{"formula": "FeF2", "sg": "P-3m1", "xc": "constrained RPA (on PBEsol's bands without spin)", "Hubbard parameter U of the frontier d bands in the constrained random-phase approximation [eV]": 6.7, "cRPA Hund's coupling J for the frontier d bands [eV]": 0.61, "frontier d-band interaction-to-bandwidth ratio U/W (cRPA)": 4.30, "ratio of the intersite electron-transfer energy cost to the hopping-induced orbital broadening": 11.72}
{"formula": "Li6SrNiO6", "sg": "R-3m, rhombohedral", "xc": "DFT (PBE)", "formation enthalpy [eV atom⁻¹]": -1.7}
{"formula": "AgCa2YSe4", "sg": "I4/mmm, tetragonal", "xc": "r2SCAN+rVV10", "atomic volume [Å3/atom]": 25}
{"formula": "TlAgZn2Te4", "sg": "I-42m, tetragonal", "xc": "r2SCAN+rVV10", "mass density [g/cm^3]": 6.35, "decomposition energy (negative if stable) [meV/atom]": 49, "cohesive energy per atom [eV atom⁻¹]": 2.67}
{"formula": "Tl3Fe3V2O11", "sg": "P1, triclinic", "xc": "DFT (r2SCAN)", "largest atom-resolved magnetic moment [μB]": 3.75, "volume magnetization μ_0M [T]": 0.19, "energy gain of the FM state over the most stable alternative spin configuration [meV per magnetic atom]": -300}
{"formula": "ilmenite-type magnesium metastannate", "xc": "r2SCANh", "calculated electronic band gap [eV]": 4.5, "measured": "MgSnO3 (phase not stated): optical gap 3.38 eV (film, direct allowed, spray-deposited from 1:1 Mg:Sn solution, annealed at 500 C, Tauc plot)"}
{"formula": "Li2Ga", "sg": "Cmcm, orthorhombic", "xc": "DFT (r2SCAN)", "bulk modulus B_0 [GPa]": 35}
{"formula": "Ta5WPt2", "sg": "P-4m2, tetragonal", "xc": "DFT (PBE)", "formation enthalpy [eV atom⁻¹]": -0.3}
{"formula": "Cs4Rb2Br3Cl3", "sg": "I4/mmm", "xc": "r2SCAN+rVV10", "K_0 [GPa]": 20, "rigidity modulus [GPa]": 11, "Young's modulus E [GPa]": 28}
{"formula": "ZnSn2Cl6", "sg": "R3, rhombohedral", "xc": "r2SCAN+rVV10", "atomic volume [Å3/atom]": 26}
{"formula": "LiAgTe", "sg": "I4/mmm, tetragonal", "xc": "r2SCAN+rVV10", "formation enthalpy [eV atom⁻¹]": -0.4}
{"formula": "Cu2MoSe4", "sg": "I-42m, tetragonal", "xc": "hybrid DFT (HSE06)", "calculated smallest direct gap [eV]": 1.78}
{"formula": "KCmPd6", "sg": "Fm-3m, cubic", "xc": "DFT (r2SCAN)", "formation enthalpy [eV atom⁻¹]": -0.2}
{"formula": "bismuth iron chromium oxide", "sg": "R3, rhombohedral", "xc": "r2SCAN+rVV10", "mass density [g/cm^3]": 8.59, "decomposition energy (negative if stable) [meV/atom]": 13, "cohesive energy per atom [eV atom⁻¹]": 4.80}
{"formula": "Cu5Ti2I13", "sg": "P1", "xc": "DFT (r2SCAN)", "atomic volume [Å3/atom]": 32}
{"formula": "Ca4Pd5Au3", "sg": "P2/m", "xc": "DFT (r2SCAN)", "formation enthalpy [eV atom⁻¹]": -0.8}